DFT results

Calculations on PbZnOTe (P63mc) with MACE-MPA-0 (machine-learned potential) yield a min. optical phonon freq. at Γ (imag. as negative) of 21.49 cm^-1.
Calculations on VPdAu (Pmmm) (+2% uniaxial strain along [001], other dimensions held) with OFR2 yield a DOS near E$_{F}$ (about ±0.2 eV) of 0.766 states/eV per atom.
Calculations on InCuGaF6 (P312) with PET-MAD-S 1.6 (machine-learned potential) yield a compression modulus of 55 GPa.
Calculations on CsMg$_{2}$Cd$_{2}$As$_{3}$ (No. 47) with rSCAN yield a calculated energy gap of 1.04 eV.
With rev-vdW-DF2, we obtain for Bi$_{8}$Te$_{3}$ (No. 166) (uniaxial strain ∥ [0001]: -1%) a cell volume per atom of 35.1 Å³/atom.
Calculations on B2 PuS with DFT (PBEsol) yield an E$_{f}$ of -1.74 eV atom⁻¹. As measured, PuS (Fm-3m) has a formation enthalpy of -105 kcal/mol (298 K).
With hybrid DFT (HSE06), we obtain for beta-MoB (Cmcm) (-1.6% uniaxial strain along [010]) (remark: doubtful: the k-mesh, or the interpolation on it, may be too coarse) a DOS near E$_{F}$ (about ±0.2 eV) of 0.330 states/eV per atom and a mean carrier speed at the Fermi energy of 7.450 10⁵ m/s.
With MACE-MPA-0+D3(BJ) (machine-learned potential), we obtain for fergusonite LuNbO$_{4}$ (No. 15) (uniaxial strain ∥ [010]: +2%) a strain energy of 2.785 meV/atom and a σ (uniaxial, tension positive) of 3.660 GPa.